Computed values

Crystal & Symmetry & System & Theory & Remark & Result & measured \\
\hline
GaInTe$_{3}$ & P2$_{1}$/m, No. 11 & - & rVV10 & without LO-TO splitting & highest-frequency Γ mode without LO–TO splitting 202 cm^-1 & - \\
scheelite-type barium molybdate & I4$_{1}$/a, No. 88 & - & DD-r2SCANH & - & theoretical band gap E$_{g}$ 6.84 eV & optical gap = 4.47 eV (scheelite, powder, ball-milled 30 min at 850 rpm, crystallite size 27 nm, UV-Vis absorption) \\
hcp Ag & P63/mmc & +2% biaxial strain in the (11-20) plane, other dimensions held & DFT-PBEsol & - & lowest q = 0 optical phonon frequency ν$_{opt}$ (minus sign if imaginary) 59.12 cm^-1 & - \\
SnSi$_{5}$ & I-4m2, No. 119 & [110] axis strained uniaxially by +1.2% & TASK & - & theoretical lowest direct bandgap 0.627 eV & - \\
Ba$_{3}$P$_{2}$O$_{2}$Se$_{6}$ & P-3m1, No. 164 & - & DFT-HSE06 & - & theoretical lowest direct bandgap 1.962 eV & - \\
AlAuS$_{2}$ & I-42d, No. 122 & - & TPSSh & - & theoretical lowest direct bandgap 1.638 eV & - \\
Li2TiN2 & P-3m1 & - & DFT-PBEsol & without LO-TO splitting & highest-frequency Γ mode without LO–TO splitting 689 cm^-1 & - \\
Bi$_{3}$Y$_{3}$La$_{3}$Te$_{2}$Se & Cm, No. 8 & pressurized to 1 GPa & HISS & - & theoretical band gap E$_{g}$ 0.00 eV & - \\
GaCu$_{2}$Zr & Fm-3m, No. 225 & [111] axis strained by -2.25%, remaining dimensions unchanged & SevenNet-0 (machine-learned potential) & - & lowest q = 0 optical phonon frequency ν$_{opt}$ (minus sign if imaginary) 108.9 cm^-1 & - \\
NbRh2Cu & Fm-3m & - & HISS+SOC & - & atomic volume 14.0 A^3/atom & - \\
V2Fe3Al & P4/mmm & - & PET-OMat-S (machine-learned potential) & without LO-TO splitting & highest-frequency Γ mode without LO–TO splitting 375 cm^-1 & - \\
CuZnPt$_{2}$Ba$_{4}$Sb$_{4}$ & Imm2, No. 44 & - & PET-OMat-S (machine-learned potential) & - & atomic volume 30.7 A^3/atom & - \\
Al3PAs2 & P3m1 & +0.8% biaxial strain in the (0001) plane & DFT-r2SCAN & - & atomic volume 22.3 A^3/atom & - \\
SnInCu$_{2}$Ba & I-4m2, No. 119 & - & DFT-HSE06 & - & theoretical band gap E$_{g}$ 0.00 eV & - \\
HfTi2InB & P4/mmm & - & HISS & - & theoretical band gap E$_{g}$ 0.00 eV & - \\
Ga$_{2}$InP$_{3}$ & Pmm2, No. 25 & - & DFT-HSE06 & - & theoretical band gap E$_{g}$ 2.03 eV & - \\
K5AuI3Br & Cm & - & DFT-PBEsol & - & atomic volume 40.1 A^3/atom & - \\
potassium hydride (KH) & P6$_{3}$/mmc, No. 194 & - & RS-DDH & - & theoretical lowest direct bandgap 6.071 eV & - \\
calcium metaplumbate (CaPbO$_{3}$) & C2/m, No. 12 & - & r2SCAN+rVV10 & - & enthalpy of formation -1.93 eV/atom & - \\
Pd2AuZn3 & P4/mmm & +1.5% biaxial strain in the (001) plane, other dimensions held & DFT-PBEsol & - & electronic DOS in a window of about ±0.2 eV centered on the Fermi energy 0.300 states/eV per atom; E$_{strained}$ − E$_{unstrained}$ 6.340 meV/atom; mean in-plane stress (negative in compression) 4.432 GPa & - \\
Mg2ZnSn3O6 & Fmm2 & - & DFT-PBEsol & - & enthalpy of formation -1.69 eV/atom & - \\
ordered Zr$_{0.5}$Ti$_{0.5}$Zn$_{2}$ & F-43m, No. 216 & (001) in-plane biaxial strain of +1.5% & DFT-PBEsol & without LO-TO splitting & highest-frequency Γ mode without LO–TO splitting 292 cm^-1 & - \\
ordered Cd$_{0.2}$Hg$_{0.6}$Zn$_{0.2}$S & R3m, No. 160 & pressurized to 2 GPa & DFT-r2SCAN & without LO-TO splitting & highest-frequency Γ mode without LO–TO splitting 335 cm^-1 & - \\
GaCaN & P4$_{2}$/mmc, No. 131 & - & HISS & - & electronic DOS in a window of about ±0.2 eV centered on the Fermi energy 0.298 states/eV per atom & - \\
AgCoEr & Imma, No. 74 & at the lattice parameters of ErCoZn & DFT-PBEsol & - & electronic DOS in a window of about ±0.2 eV centered on the Fermi energy 2.501 states/eV per atom; spin polarization near E$_{F}$ -84.97 %; largest atomic spin magnetic moment 2.454 μ_B & - \\
BaCaS2O8 & R-3 & - & DFT-r2SCAN & - & atomic volume 13.9 A^3/atom & - \\
Ga$_{2}$In & Fd-3m, No. 227 & - & DFT-r2SCAN & - & atomic volume 21.0 A^3/atom & - \\
NiCoZrSi$_{2}$ & I-4m2, No. 119 & - & DFT-r2SCAN & - & lattice parameter along the a axis 3.760 Å; lattice parameter c 9.590 Å; theoretical density 6.491 g/cm3; mean nearest-neighbor separation 2.377 Å & - \\
BiCaS$_{2}$Br & C2/m, No. 12 & (010) in-plane biaxial strain of +3% & DFT-PBEsol & - & E$_{strained}$ − E$_{unstrained}$ 8.569 meV/atom; mean in-plane stress (negative in compression) 1.606 GPa & - \\
SrCO3 & R3m & -1.5% uniaxial strain along [0001] & PBE0-1/3 & - & theoretical band gap E$_{g}$ 7.94 eV & - \\
Ta2W5 & R-3m & - & DFT-PBEsol & - & theoretical band gap E$_{g}$ 0.00 eV & - \\
Cs3RbBr4 & Cmmm & +3% uniaxial strain along [001] & DFT-PBEsol & - & theoretical lowest direct bandgap 4.226 eV & - \\